First-principles data

CHGNet 0.3.0 (machine-learned potential) predicts that RbCNS (Pbcm, orthorhombic) has a V/N of 25.2 Å³/atom.